Within r2SCAN+rVV10, the band of the symmetric Si-C stretch of CH3 bonded to Si (one mode per cell) at the reacting site before the step O-SiMe3* + AlMe3 → O-AlMe2* + SiMe4 (earlier: SiMe3(NMe2) binds at O-H and loses NMe2 as HNMe2) on hydroxylated α-Al2O3(0001) slab bearing 15.3 bridging OH per square nanometer of surface (1.4 nm² cell) (remark: not checked against measurements) is found to have an IR intensity per cell with the field normal to the surface of 9.9 km/mol.
Within PBEsol, the band of the bend of GeH bonded to three Ge (one mode per cell) at the reacting site after the step SiH2Cl2(g) → SiHCl2* + H* (at the two atoms of one dimer (bare Ge and bare Ge)) on germanium (001) (clean, 2x1 reconstruction) (2.6 nm² cell) (remark: not checked against measurements; the product may have lower forms; rough, from few k-points) is found to have a per-cell infrared absorption intensity summed over x and y in the surface plane of 270 km/mol.
The band of the Si-O stretch of O bonded to Hf and Si (mixed with the bend of OH bonded to Hf and Si; Hf-O stretch of O bonded to Hf and Si; one mode per cell) at the reacting site before the step O-HfCl(OH)2* + H2O → O-Hf(OH)3* + HCl (earlier: HfCl4 binds at O-H and loses Cl as HCl, then H2O replaces the grafted group's Cl with OH, releasing HCl (twice)) on hydroxylated α-cristobalite SiO2(101) (single silanols, 4.9 OH/nm²) (1.6 nm² cell) was studied in PBEsol (remark: not checked against measurements; rough, from few k-points), where its per-cell infrared absorption intensity summed over x and y in the surface plane equals 63 km/mol.
Within r2SCAN+rVV10, the band of the wag of NH2 bonded to Hf and Si (mixed with the Si-N stretch of NH2 bonded to Hf and Si; the 4th highest in wavenumber of 4 such; one mode per cell) at the reacting site after the step N-H* + HfI4 → N-HfI3* + HI on β-Si3N4(0001) with surface densities of 6.0 nm⁻² for NH2 and 6.0 nm⁻² for NH (1.5 nm² cell) (remark: not checked against measurements; the product may have lower forms; less sure, as it couples to atoms that were held) is found to have an IR intensity per cell with the field normal to the surface of 3.0 km/mol.
The band of the antisymmetric B-H stretch of BH2 bonded to B (one mode per cell) at the reacting site after the step Si-H* + B2H6 → Si-B2H5* + H2 on dimerized Si(100) slab (2×1 reconstruction, one terminal H per dimer atom) (1.2 nm² cell) was studied in r2SCAN+rVV10 (remark: not checked against measurements; the product may have lower forms), where its IR intensity per cell with the field normal to the surface equals 49 km/mol.
Within PBEsol, the band of the symmetric Pt-C stretch of CH3 bonded to Pt (one mode per cell) at the reacting site after the step Pt(MeCp)Me3 → C9H15Pt* + H* (Pt(MeCp)Me3 dissociates at a C-H bond of the ring's methyl) on bare Ir(111) surface (1.0 nm² cell) (remark: not checked against measurements; the product may have lower forms) is found to have an IR intensity per cell with the field normal to the surface of 2.0 km/mol.
Within r2SCAN+rVV10, the band of the antisymmetric Hf-Cl stretch of Cl bonded to Hf (mixed with the antisymmetric In-O stretch of O bonded to Hf and three In; the higher in wavenumber of 2 such; one mode per cell) at the reacting site after the step O-H* + HfCl4 → O-HfCl3* + HCl on hydroxyl-terminated bixbyite In2O3(111) with 3.4 bridging OH groups per square nanometer (1.8 nm² cell) (remark: not checked against measurements; the product may have lower forms; less sure, as it couples to atoms that were held) is found to have an IR intensity per cell with the field normal to the surface of 0.0 km/mol.
The band of the O-H stretch of OH bonded to Al (one mode per cell) on (0001) surface of AlN with three quarters of the outermost aluminum atoms bonded to OH and the remainder to H2O (1.0 nm² cell) was studied in PBEsol (remark: not checked against measurements; the slab has an unscreened polarization field; rough, from few k-points), where its per-cell infrared absorption intensity summed over x and y in the surface plane equals 41 km/mol.
Within rev-vdW-DF2, the band of the O-H stretch of weakly hydrogen-bonded OH bonded to Ga (one mode per cell) at the reacting site before the step O-H* + AlMe3 → O-AlMe2* + CH4 on amorphous InGaZnO4 slab bearing 6.9 OH per square nanometer of surface (1.2 nm² cell) (remark: not checked against measurements; one small patch, and a learned potential made the glass) is found to have an IR intensity per cell with the field normal to the surface of 5.8 km/mol.
Within r2SCAN+rVV10, the band of the in-plane vibration of H bonded to three Mo (mixed with the up-and-down vibration of H bonded to three Mo; the lower in wavenumber of 2 such; one mode per cell) at the reacting site before the step Et* + H* → C2H6 (earlier: C2H6 dissociates at a bond to H) on bare Mo(110) surface (1.1 nm² cell) (remark: not checked against measurements) is found to have an IR intensity per cell with the field normal to the surface of 0.6 km/mol.
Within PBEsol, the band of the bend of OH bonded to Hf and two La (the highest in wavenumber of 3 such; one mode per cell) at the reacting site before the step O-H* + O-HfCl3* → (O)2HfCl2* + HCl (earlier: HfCl4 binds at O-H and loses Cl as HCl) on (0001)-oriented hexagonal La2O3 with a hydroxylated surface (OH coverage: 10.0 nm⁻²) (1.2 nm² cell) (remark: not checked against measurements; one of several forms of this termination) is found to have an IR intensity per cell with the field normal to the surface of 31 km/mol.
Within r2SCAN+rVV10, the band of the Ge-H stretch of GeH bonded to Ge and two Si (one mode per cell) at the reacting site after the step O-H* + MoO2Cl2 → O-MoO2Cl* + HCl on Si0.5Ge0.5(100) in which the dimer Si carries OH and the dimer Ge carries H, alternating sides along the row (1.2 nm² cell) (remark: not checked against measurements; one random arrangement of the alloy; the product may have lower forms) is found to have an IR intensity per cell with the field normal to the surface of 20 km/mol.
The band of the antisymmetric N-C stretch of CH3 bonded to N (mixed with the rock of CH3 bonded to N; the 2nd highest in wavenumber of 3 such; one mode per cell) at the reacting site after the step Ti(NMe2)4 → Ti(NMe2)3* + NMe2* on bare Ru(0001) surface (1.0 nm² cell) was studied in rev-vdW-DF2 (remark: not checked against measurements; the product may have lower forms), where its IR intensity per cell with the field normal to the surface equals 1.3 km/mol.
Within rev-vdW-DF2, the band of the antisymmetric deformation of CH3 bonded to N (12 modes per cell) at the reacting site after the step O-H* + Hf(NMe2)4 → O-Hf(NMe2)3* + HNMe2 on hydroxyl-terminated MgO(111) (bridging OH, 13.1 nm⁻²) (0.9 nm² cell) (remark: not checked against measurements; the product may have lower forms) is found to have an IR intensity per cell with the field normal to the surface of 11 km/mol.
Within PBEsol, the band of the torsion of CH3 bonded to N (the 3rd highest in wavenumber of 3 such; one mode per cell) at the reacting site after the step SiMe2(NMe2)2 → SiMe2(NMe2)* + NMe2* on clean monoclinic HfO2(-111) surface (1.3 nm² cell) (remark: not checked against measurements; the product may have lower forms; less sure, as it couples to atoms that were held; rough, from few k-points) is found to have a per-cell infrared absorption intensity summed over x and y in the surface plane of 9.4 km/mol.
The band of the Mo-C stretch of C bonded to Mo and O (one mode per cell) at the reacting site after the step Mo(CO)6 → Mo(CO)5* + CO* on bare Cu(111) (0.9 nm² cell) was studied in PBEsol (remark: not checked against measurements; the product may have lower forms), where its IR intensity per cell with the field normal to the surface equals 0.1 km/mol.